{"compound": "O vacancy with added H near the amorphous HfO₂/amorphous Al₂O₃ interface", "system": "0.9 Å deep in a-HfO₂, measured from interface 1", "method": "HSE06 hybrid DFT", "remark": "one site in one model", "net magnetic moment (spin only) in charge state 0 [Bohr magnetons]": 1, "minimum bond length at the H atom (H–Al bond), charge state 0 [Å]": 1.725, "IAO partial charge on H (charge state 0) [e]": -0.27, "largest Hirshfeld-projected spin on any one atom, an Hf atom, charge state 0 [Bohr magnetons]": 0.37}
{"compound": "Ge monovacancy in the vicinity of the Si₀.₅Ge₀.₅(001)/SiO₂ interface with Si₀.₅Ge₀.₅ epitaxially strained to Si", "system": "Si₀.₅Ge₀.₅ side of interface 2, d = 4.9 Å, NN = 2 Ge + 2 Si", "method": "HSE06 hybrid DFT", "remark": "one site in one model", "net magnetic moment (spin only) in charge state -1 [Bohr magnetons]": 1, "shortest Si-Ge internuclear distance across the vacancy with the defect in charge state -1 [Å]": 2.89, "largest Hirshfeld-projected spin on any one atom, an Si atom, charge state -1 [Bohr magnetons]": 0.22}
{"compound": "Si vacancy with 2 extra H atoms near the SiO₂/strained-Si₀.₇₅Ge₀.₂₅(001) interface, strained to Si", "system": "3.5 Å from interface 1 on the Si₀.₇₅Ge₀.₂₅ side", "method": "HSE06 hybrid DFT", "remark": "one site in one model", "net magnetic moment (spin only) in charge state -1 [Bohr magnetons]": 1, "largest Hirshfeld-projected spin on any one atom, an Si atom, charge state -1 [Bohr magnetons]": 0.23}
{"compound": "H_i in the interfacial region of HfO₂ on Ge(001)", "system": "upper (001) Ge/HfO₂ face, interface 1, 7.0 Å into Ge, bonded to 2 Ge (charge +1) or 1 Ge (charge -1)", "method": "HSE06 hybrid DFT", "remark": "one site in one model", "net magnetic moment (spin only) in charge state -1 [Bohr magnetons]": 0.00, "minimum bond length at the H atom (H–Ge bond), charge state -1 [Å]": 1.660, "IAO partial charge on H (charge state -1) [e]": -0.18}